Simulation summary

Compound & Symmetry & Case & Method & Density of states within about 0.4 eV of the Fermi level [states/eV per atom] \\
\hline
tetragonal calcium platinum aluminum germanide Ca2Pt3AlGe4 & P-4m2 & neutral hydrogen in an interstitial position (H_i), 30-atom cell & HSE06 hybrid DFT & 0.296 \\
orthorhombic strontium zinc germanide Sr4Zn3Ge & Pmm2 & neutral germanium vacancy (V_Ge), 32-atom cell & HSE06 hybrid DFT & 0.609 \\